{"compound": "titanium vanadium oxide Ti2VO4", "space_group": "Fdd2", "system": "(010) surface plane, terminated by 2 O, with Ti2V beneath", "method": "r²SCAN+U", "calculated gap at face [eV]": 0.62}
{"compound": "argyrodite Li6O(PO4)Br", "system": "(110) surface plane, terminated by 2 Li, with O beneath", "method": "r2SCAN meta-GGA", "outer atoms move out from slab middle (Li) [Å]": -0.30}
{"compound": "LaZnPO", "space_group": "P4/nmm", "system": "P_O", "method": "r²SCAN with HSE06 band edges", "zero phonon line (electron capture at charge 0) [eV]": 0.75, "relaxation energy (electron capture at charge 0) [eV]": 0.47, "mean phonon energy (electron capture at charge 0) [meV]": 41, "lower bound on the Huang Rhys factor (electron capture at charge 0)": 11.6, "classical barrier to nonradiative capture (electron capture at charge 0) [eV]": 0.04}
{"compound": "ordered MgTe0.2Se0.8", "space_group": "I-4m2", "system": "interstitial magnesium diffusion, ion charge: 2, path: the easiest", "method": "HSE06 on a learned potential's paths", "migration barrier [eV]": 0.22}
{"compound": "LaCoAsN", "space_group": "P4/nmm", "system": "(101) surface plane, La-terminated, with Co beneath", "method": "r2SCAN meta-GGA", "tensile surface stress averaged over directions [N/m]": -1.0}
{"compound": "AgZrO(AsO4)", "space_group": "C2/c", "system": "(110) surface plane, terminated by Ag (out of AgAs), with O, As (out of AgAs) and O beneath", "method": "r2SCAN meta-GGA", "outer atoms move out from slab middle (Ag) [Å]": -0.43}
{"compound": "hexagonal GaN", "system": "In_Ga–F_i center", "method": "HSE06 hybrid DFT", "remark": "In_Ga–F_i(+1) is lower with its parts further apart; In_Ga–F_i can rearrange into a lower defect; the host may rearrange around In_Ga–F_i(+1)", "net spin moment (charge +1) [μB]": 0}
{"compound": "ferroelectric LiTaO3", "space_group": "R3c", "system": "Hf on Li's site", "method": "HSE06 hybrid DFT", "transition level above valence band (+3/+2) [eV]": 4.82, "transition level below conduction band (+3/+2) [eV]": 0.59}
{"compound": "scandium zinc oxide Sc3Zn3O", "space_group": "Fd-3m", "system": "(100) surface plane, terminated by 4 Sc, with Sc beneath", "method": "r2SCAN meta-GGA", "work function [eV]": 3.23}
{"compound": "FeZrCl6", "space_group": "C2/c", "method": "r²SCAN+U+rVV10", "layer net moment [μB per formula unit]": 4, "layer thickness between outermost nuclei [Å]": 2.90, "layer spacing in the crystal [Å]": 5.85, "shortest contact between layers [Å]": 3.64}
{"compound": "yttrium cobalt fluoride Y2CoF8", "space_group": "C2/m", "system": "(001) surface plane, F-terminated, with 2 F beneath and, on the other side, terminated by F (out of 3 F), with Co beneath", "method": "r²SCAN+U", "mean surface energy [J/m²]": 0.73, "filled surface states above valence top [eV]": 0.96, "empty surface states below conduction bottom [eV]": 0.11, "mean tensile surface stress averaged over directions [N/m]": 0.7}
{"compound": "rock-salt MgO", "system": "V_Mg–V_Mg center", "method": "r2SCAN meta-GGA", "remark": "v_Mg–v_Mg(-4) may not be converged", "binding energy (positive if they attract) (v_Mg(-2) + v_Mg(-2) → v_Mg–v_Mg(-4)) [eV]": -1.83}
{"compound": "lithium tantalum oxide LiTa3O8", "space_group": "C2/c", "system": "Ti_Ta, 8f site at (0.24, 0.09, 0.75)", "method": "r²SCAN with HSE06 band edges", "transition level above valence band (-1/-2) [eV]": 4.72, "transition level below conduction band (-1/-2) [eV]": 0.22}
{"compound": "monoclinic HfO2", "system": "S_O–Ti_Hf center", "method": "HSE06 hybrid DFT", "remark": "S_O–Ti_Hf(+6) may not be converged; the host may rearrange around S_O–Ti_Hf(+6)", "transition level above valence band (+6/+4) [eV]": 0.80, "transition level below conduction band (+6/+4) [eV]": 4.89}
{"compound": "α-Al2O3", "space_group": "R-3c", "system": "Ta_Al", "method": "HSE06 hybrid DFT", "emission width at 300 K (hole capture at charge +1) [eV]": 0.80}
{"compound": "calcium hafnium titanium oxide CaHfTi2O7", "space_group": "P-1", "system": "V_O, 2i, frac. coords. 0.07 0.22 0.79, growth conditions minimizing the defect's E_form", "method": "r²SCAN with HSE06 band edges", "remark": "further charges may be stable", "formation energy with Fermi level at valence band top (charge +2) [eV]": -7.09, "formation energy with Fermi level at valence band top (charge +1) [eV]": -3.37, "formation energy with Fermi level at valence band top (charge 0) [eV]": 1.08}